Simulation summary

PBEsol gives a neutral vacancy on the tellurium sublattice (VTe) (3-fold site) in a sheet of Te2Se (48-atom supercell, Se-rich conditions) an E_form of 0.86 eV.

SevenNet-0 (machine-learned potential) gives a neutral vacancy on the rhodium sublattice (VRh) in Ir3Rh2 (space group I4/mmm, tetragonal) (25-atom supercell, Rh-rich conditions) an E_form of 1.44 eV.

HSE06 gives neutral interstitial gallium (Ga_i) in Ba2In3Ga4Sn (space group P-4m2, tetragonal) (30-atom simulation cell, with respect to the elemental phases) (remark: doubtful: it includes the strain energy of another functional's geometry) an E_form of 1.77 eV.

HSE06 predicts that a neutral silver antisite on the nickel site (AgNi) (site 1 of 3) in La2Ni4AgP3 (space group P-4m2, tetragonal) (30-atom simulation cell, with respect to the elemental phases) (remark: doubtful: it includes the strain energy of another functional's geometry) has an E_form of 1.13 eV.

PBEsol predicts that neutral interstitial hydrogen (H_i) in tetragonal palladium(II) oxide (32-atom supercell, O-rich conditions) has an E_form of 0.19 eV.

r²SCAN+D3(BJ) gives neutral interstitial antimony (Sb_i) in InSb5Te9 (space group P1, triclinic) (30-atom simulation cell, with respect to the elemental phases) an E_form of 2.00 eV.

optB88-vdW gives neutral interstitial hydrogen (H_i) in Pb8S5Se3 (space group Pmm2, orthorhombic) (32-atom simulation cell, with respect to the elemental phases) (remark: doubtful: it includes the strain energy of another functional's geometry) an E_form of 1.25 eV.

r²SCAN+SOC gives a neutral vacancy on the antimony sublattice (VSb) in Sn4Sb2TeSe (space group Fmm2, orthorhombic) (32-atom simulation cell, with respect to the elemental phases) (remark: doubtful: it includes the strain energy of another functional's geometry) an E_form of 0.67 eV.

HSE06 gives a neutral vacancy on the gallium sublattice (VGa) (site 2 of 5) in Y3TiGa12 (space group P4/mmm, tetragonal) (32-atom simulation cell, with respect to the elemental phases) (remark: doubtful: it includes the strain energy of another functional's geometry) an E_form of 0.39 eV.

PBEsol predicts that neutral interstitial platinum (Pt_i) in Y4PtGa3 (space group P1, triclinic) (32-atom simulation cell, with respect to the elemental phases) has an E_form of 0.05 eV.

PBEsol gives a neutral Ag vacancy in AgGaTe2 (space group P-4m2) (32-atom cell, from the pure elements) an E_form of 0.28 eV.

r2SCAN gives neutral interstitial oxygen (O_i) in CuGe2P3 (space group Imm2, orthorhombic) (30-atom simulation cell, with respect to the elemental phases) an E_form of -1.24 eV.

MACE-MPA-0 (machine-learned potential) predicts that a neutral vacancy on the antimony sublattice (VSb) in K4Ag2SbBi (space group Amm2, orthorhombic) (32-atom simulation cell, with respect to the elemental phases) has an E_form of 2.24 eV.

PET-OMAD-S (machine-learned potential) gives a neutral lanthanum antisite on the aluminum site (LaAl) (4-fold site) in La2Pt4Al3Sn (space group P-4m2, tetragonal) (30-atom simulation cell, with respect to the elemental phases) an E_form of 0.37 eV.

SevenNet-l3i5 (machine-learned potential) predicts that a neutral vacancy on the germanium sublattice (VGe) (6-fold site) in CdZnGeO4 (space group Cm, monoclinic) (28-atom simulation cell, with respect to the elemental phases) has an E_form of 9.16 eV.

rVV10 gives a neutral tellurium antisite on the chlorine site (TeCl) in SbTeCl (space group P3m1, trigonal) (27-atom simulation cell, with respect to the elemental phases) (remark: doubtful) an E_form of 1.85 eV.

OFR2 predicts that a neutral gold antisite on the zinc site (AuZn) in MgScAu4Zn2 (space group R-3m, rhombohedral) (32-atom simulation cell, with respect to the elemental phases) (remark: doubtful: it includes the strain energy of another functional's geometry) has an E_form of -0.19 eV.

MACE-MPA-0 (machine-learned potential) gives a neutral H interstitial in Pd3SbO8 (space group R-3m) (24-atom cell, from the pure elements) an E_form of -0.96 eV.

PBEsol predicts that a neutral nickel antisite on the tungsten site (NiW) in Ti2WNi (space group Fm-3m, cubic) (32-atom simulation cell, with respect to the elemental phases) has an E_form of -0.79 eV.

PET-OMat-S (machine-learned potential) predicts that a neutral vacancy on the nitrogen sublattice (VN) (next to 2 Ga and 4 Sc) in Sc3GaN4 (space group C2/m, monoclinic) (32-atom simulation cell, with respect to the elemental phases) has an E_form of 2.85 eV.

PET-OMat-S (machine-learned potential) gives neutral interstitial palladium (Pd_i) in Pd3Sb2 (space group Ibam, orthorhombic) (30-atom supercell, Pd-rich conditions) an E_form of 0.50 eV.

PBEsol gives a neutral indium antisite on the hafnium site (InHf) in HfAuIn (space group I4/mmm, tetragonal) (30-atom simulation cell, with respect to the elemental phases) an E_form of 0.91 eV.

r2SCAN predicts that a neutral As-on-Sb antisite in In7As5Sb2 (space group I-4m2) (28-atom cell, from the pure elements) has an E_form of -0.36 eV.

PBEsol gives a neutral vacancy on the strontium sublattice (VSr) in SrRhAuGa2 (space group P4/nmm, tetragonal) (30-atom simulation cell, with respect to the elemental phases) an E_form of 3.72 eV.